Simulation summary

We ran DFT-HSE06 on V_O near the interfaces of a HfO2/SiO2 bilayer on Si(001) (2.7 Å into the amorphous HfO2 from interface 2, the first interface of SiO2 with HfO2, at a site bonded to 3 Hf, Fermi level at the VBM of Si, against O2 molecules) (remark: one site in one model; not checked against measurements) and found that its ΔE_f, charge state +1 is 5.83 eV and its ΔE_f, charge state 0 is 6.61 eV.
When Ni interstitial at the c-type screw TD in GaN (P63mc) (pure screw, b = [0001] along its own line, minimum-energy core found, single defect in a cell 10.4 Å long along the line) is calculated with DFT-r2SCAN (remark: not checked against measurements), the +1/0 charge-state transition energy at the dislocation core, referenced to the bulk valence band edge is 1.36 eV, the 0/-1 charge-state transition energy at the dislocation core, referenced to the bulk valence band edge is 2.06 eV, the charge transition level ε(+2/+1) in the bulk, relative to the VBM is 0.76 eV and the charge transition level ε(+1/0) in the bulk, relative to the VBM is 1.49 eV.
We ran RPBE//r2SCAN+rVV10 on the etch step (*O)2SiF2 + H2O(g) → (*O)SiF2(OH) + *OH (H2O breaking the Si-O back bond; once the site has reacted with 1 HF) on amorphous SiO2 (4.1 OH/nm²) (one Si at the site coordinated before the step to F at 1.57 and 1.58 Å and O at 1.59 and 1.61 Å, 1.45 nm² simulation cell) (remark: r2SCAN+rVV10 missed its lab check on barriers; one patch of a glass that a learned potential made; one site of one small amorphous model; the surface is metastable, as it has a lower form) and found that its energy barrier from the adsorbed state is 1.44 eV, its energy of the transition state relative to the isolated reactants is 1.11 eV and its reverse barrier is 0.80 eV.
When an O atom (bonded to 3 Hf at 2.04 to 2.16 Å; 3.1 Å from the defect's centre; 4.4 Å into the monoclinic HfO2(010) from the electrode's outer plane) at N on O's site (2.1 Å into the monoclinic HfO2(010) from the electrode's outer plane) in a stack of TiN(001)/m-HfO2(010)/TiN(001) stack is calculated with r2SCAN ΔSCF (remark: atoms' shifts narrowly missed their lab check; one small model of the interface; the stack has a lower, rebuilt form; includes a wider rearrangement of the stack; atoms move off their sites; the shift's zero is unsure by a few tenths of an eV), the O 1s CLS vs. the average BE 3–5.5 Å from the metal in defect-free m-HfO2(010) is 0.76 eV.
When an O atom (bonded to 2 In and 2 Zn; 2.87 Å from the defect) at an O vacancy (charge 0; the missing O was bonded to 2 In and 2 Zn; nearest metals In at 1.4 Å, Zn at 2.1 Å, In at 2.7 Å, Zn at 3.2 Å and Zn at 3.3 Å) in amorphous InZnO_x (In/Zn = 1/3) is calculated with LAK on r2SCAN geometries (remark: such values missed their lab check; a learned potential made the glass; includes a lasting rearrangement of the glass), the C_Q(¹⁷O) is 3.16 MHz.
When gaseous Nb(NtBu)(NEt2)2⁻ (singlet, anion of: (tert-butylimido)bis(diethylamido)niobium) is calculated with PBE0-D3(BJ)//ωB97X-D3(BJ), the ΔE_elec(triplet − singlet) is 0.12 eV.
When an O atom (bonded to 2 In and 1 Ga at 1.85 to 2.13 Å) in low-density amorphous InGaZnO4 (5.53 g/cm³) (quenched structure 2, no defects) is calculated with LAK on r2SCAN geometries (remark: such values missed their lab check; a learned potential made the glass), the C_Q(¹⁷O) is 4.70 MHz.
When an O atom (bonded to 1 Ga and 2 Zn at 1.86 to 1.93 Å) in amorphous Ga-Zn oxide (Ga:Zn = 1:1) (defect-free, quenched sample 2) is calculated with HSE06 on r2SCAN geometries (remark: such values missed their lab check; a learned potential made the glass), the C_Q(¹⁷O) is 4.86 MHz.
We ran LAK on r2SCAN geometries on an O atom (bonded to 3 In and 1 Ga; 3.32 Å from the defect) at an O vacancy (charge +2; the missing O was bonded to 1 In and 2 Ga; nearest metals Ga at 2.0 Å, In at 2.1 Å, Ga at 2.3 Å, Zn at 2.7 Å and In at 3.4 Å) in amorphous In-Ga-Zn oxide (In:Ga:Zn = 3:1:1) (remark: such values missed their lab check; a learned potential made the glass) and found that its C_Q(¹⁷O) is 3.83 MHz.
We ran DFT-r2SCAN on an O atom (bonded to 1 In and 2 Ga; 3.95 Å from the defect) at an O vacancy holding two H (charge +2; as one H on metal and a hydroxyl; the missing O was bonded to 1 In and 3 Ga; nearest metals Ga at 1.9 Å, Ga at 2.2 Å, Ga at 2.3 Å, In at 2.5 Å and Ga at 3.6 Å) in amorphous InGaO_x (In/Ga = 1/5) (remark: not checked against measurements; a learned potential made the glass; without the cell's charged background, about 0.2 eV higher per unit of positive charge; with the core hole its sign may differ) and found that its initial-state O 1s binding energy relative to the average for oxygen in the defect-free film is -0.86 eV and its initial-state contribution to the O 1s binding energy shift, referenced to the same atom with no defect present is 0.03 eV.
We ran r2SCAN+rVV10 on Pt(MeCp)Me3 adsorbed on Ir(111), with a quarter layer of O in fcc hollows (2×2) (molecularly adsorbed at 0.98 per nm²) and found that its substrate deformation energy E_def,sub is 0.13 eV, its distortion energy of the adsorbate, E_dist,ads is 0.54 eV, its adsorbate-slab interaction energy, excluding deformation energies is -2.10 eV and its dispersion component of the adsorption energy from the nonlocal correlation functional is -0.77 eV.
We ran HISS on an N dangling bond (backed by three Ga) with added H near the interface of SiO2 on the polar faces of GaN (1.0 Å into the GaN from interface 2, the N face, (000-1), of GaN against SiO2) (remark: one site in one model; a lower structure may be missing; not checked against measurements) and found that its passivation reaction energy relative to H2 molecules, with the Fermi level at GaN midgap (negative if exothermic) is -2.69 eV.
We ran a collision-limit estimate on ωB97M-V//PBE0-D3(BJ) on the gas-phase reaction Te(OiPr)2 → Te(OiPr) + OiPr (remark: not checked against measurements) and found that its maximum possible log10 k∞ at 200 °C, k∞ in s⁻¹ is -6.1, its maximum possible log10 k∞ at 300 °C, k∞ in s⁻¹ is -1.5 and its maximum possible log10 k∞ at 400 °C, k∞ in s⁻¹ is 1.8.
When the reaction 1/2 [Al(N(CH3)2)3]2(g) + CoCp(CO)2(g) + H2(g) → CoAl(s) + CH3CHCH2(g) + 3 CH3NCH2(g) + C2H4(g) + 2 CO(g) is calculated with r2SCAN+rVV10//rev-vdW-DF2 (remark: this method missed its lab check, putting depositions too far uphill), the ZPE-uncorrected reaction energy (electronic energies only) is 5.44 eV, the reaction Gibbs energy at 200 °C with all gaseous species at partial pressures of 1 bar is 1.44 eV, the reaction Gibbs energy at 300 °C with all gaseous species at partial pressures of 1 bar is 0.66 eV and the reaction Gibbs energy at 400 °C with all gaseous species at partial pressures of 1 bar is -0.10 eV.
When an O atom (bonded to 3 Al at 1.73 to 1.95 Å; 4.5 Å into the amorphous Al2O3 from the interface) in a stack of orthorhombic Hf0.5Zr0.5O2(100) on amorphous Al2O3 is calculated with PBEsol ΔSCF on HSE06 geometries (remark: atoms' shifts narrowly missed their lab check; one small model of the interface; the alloy is an ordered stand-in; includes this model's interface dipole), the O 1s photoelectron peak shift in binding energy, zeroed at the mean line within the orthorhombic Hf0.5Zr0.5O2 film is 0.78 eV, the initial-state part of the O 1s shift (relative to the mean line inside the orthorhombic Hf0.5Zr0.5O2) is -0.41 eV and the final-state (screening) part of the O 1s shift (relative to the mean line inside the orthorhombic Hf0.5Zr0.5O2) is 1.19 eV.
We ran transition-state theory on HSE06-D3(BJ)//r2SCAN+rVV10 on the reaction H* + H* → H2(g) (recombinative desorption) at the two atoms of one dimer (Si-H and Ge-H) on otherwise clean Si0.75Ge0.25(001)-2×1, strained to the lattice of Si (−1.0%) (2.36 nm² cell) (remark: r2SCAN+rVV10 missed its lab check on barriers; a higher saddle may lie on the way; one random arrangement of the alloy; other bonds change too; the surface rearranged as it relaxed) and found that its base-10 logarithm of the barrier-crossing rate constant in s⁻¹ at 400 °C is -1.0, its base-10 logarithm of the barrier-crossing rate constant in s⁻¹ at 600 °C is 2.3, its base-10 logarithm of the barrier-crossing rate constant in s⁻¹ at 800 °C is 4.5 and its base-10 logarithm of the barrier-crossing rate constant in s⁻¹ at 1000 °C is 5.9.